Crystal & System & Functional & Remark & Electric-field-induced polarisation at 1 MV/cm along the softer of the two film-normal directions [μC cm⁻²] & out-of-plane energy storage density at 1 MV/cm (softer polarity) [J/cm³] \\
\hline
SrTiO₃ (perovskite, 4 f.u. cell, 1 La in place of Sr, 1 Al in place of Ti) & -1% biaxially strained (001) film, most favorable arrangement found, P2 structure, a ≤ b in the pseudocubic setting, single-domain fixed-strain response at 0 K & DFT (PBEsol) & the same calculation in r2SCAN+rVV10 missed its lab check; for one orientation of the dopants; r2SCAN+rVV10 missed a lab check of how strain shifts anatase's soft mode; omits the quantum motion that keeps real SrTiO3 non-polar & 6.28 & 3.06 \\
rutile-structured TiO₂ with Al-for-Ti and F-for-O substitutions (1 and 1, respectively, per 8-f.u. supercell) & lowest-energy config. found, (101) film strained to match IrO₂, s.g. P1, ideal rutile axes, monodomain, 0 K, const. strain & DFT-LDA & the same calculation in r2SCAN+rVV10 missed its lab check; for one orientation of the dopants; r2SCAN+rVV10 missed a lab check of how strain shifts anatase's soft mode; undoped rutile TiO2 comes out much too soft & 8.65 & 4.34 \\
Ge-doped rutile TiO₂ (1 Ge replacing Ti in 8 formula units) & monodomain P1 film, (101) orientation, epitaxially clamped to MoO₂, axes of the rutile aristotype, constant-strain response at 0 K & r2SCAN+rVV10 with PBEsol's Born charges and ε∞ & this method missed its lab check; the cell is polar, so this may be a frozen ferroelectric's response; r2SCAN+rVV10 missed a lab check of how strain shifts anatase's soft mode; undoped rutile TiO2 comes out much too soft & 7.75 & 3.85 \\
oxygen-deficient Al-doped rutile TiO₂ (2 Ti-site Al and 1 O vacancy in 8 f.u.) & (110)-oriented film constrained to the RuO₂ lattice, most stable arrangement tested, Cm phase, ideal rutile frame with a ≤ b, single-domain state at fixed strain and 0 K & r2SCAN+rVV10 with PBEsol's Born charges and ε∞ & this method missed its lab check; the cell is polar, so this may be a frozen ferroelectric's response; r2SCAN+rVV10 missed a lab check of how strain shifts anatase's soft mode; undoped rutile TiO2 comes out much too soft & 2.83 & 1.43 \\